First-principles data

BaNbF7 (space group R3, #146) was studied in r²SCAN, where its formation energy equals -3.74 eV/atom. Within r²SCAN, PdGa2S4 (space group I4/m, #87) is found to have a formation energy of -0.69 eV/atom. K2PdBr5 (space group P4/mmm, #123) was studied in HSEsol, where its formation energy equals -1.16 eV/atom. Within r2SCAN+rVV10, Au(AsF6)F2 (space group P-1, #2) is found to have a formation energy of -1.79 eV/atom. Within r2SCAN+D4, Ge2TeSe (space group Pmc2_1, #26) is found to have a formation energy of -0.10 eV/atom. HgPtO2 (space group P2_1/c, #14) was studied in r2SCAN+D4, where its formation energy equals -0.49 eV/atom. Within r2SCAN+rVV10, PtPoO4 (space group Pbcn, #60) is found to have a formation energy of -0.87 eV/atom. Within r²SCAN, Ga8O11 (space group P2_1/m, #11) is found to have a formation energy of -1.99 eV/atom. Within r²SCAN, ScFe6Ga6 (space group P6/mmm, #191) is found to have a formation energy of -0.26 eV/atom. MgTaNb (space group Cmme, #67) was studied in r²SCAN, where its formation energy equals 0.07 eV/atom. Li2MoO3 (space group P-1) was studied in r2SCAN+U+rVV10, where its formation energy equals -2.16 eV/atom. Within r2SCAN+U+rVV10, spinel Li2MnCl4 is found to have a formation energy of -1.85 eV/atom. CuFeO(AsO4) (space group C2/c) was studied in r2SCAN+rVV10, where its formation energy equals -1.29 eV/atom. Within GGA-PBE, TbCrO4 (space group I41/amd) is found to have a formation energy of -2.64 eV/atom. V5Mn4Sn (space group P4/mmm, #123) was studied in r²SCAN, where its formation energy equals -0.14 eV/atom. Ti4VS5 (space group P-6m2, #187) was studied in r²SCAN, where its formation energy equals -1.52 eV/atom. Within r2SCAN+U, 9R-BaMnO3 is found to have a formation energy of -2.54 eV/atom. Li8SnAs (space group P-3m1) (no spin) was studied in GGA-PBE, where its formation energy equals -0.41 eV/atom. Within GGA-PBE, Zr2BSe MAX phase (no spin) is found to have a formation energy of -1.10 eV/atom. Ra2LaOsO6 (space group P63mc) was studied in r²SCAN, where its formation energy equals -2.54 eV/atom. FeCN2 (space group R-3m, #166) was studied in GGA-PBE, where its formation energy equals 0.23 eV/atom. Within r²SCAN, LaAgOSe (space group Cmme, #67) is found to have a formation energy of -2.20 eV/atom. Within r2SCAN+rVV10, Rb5Sn2I3 (space group C2, #5) is found to have a formation energy of -1.14 eV/atom. KB2PO6 (space group P2_1, #4) was studied in r²SCAN, where its formation energy equals -2.49 eV/atom.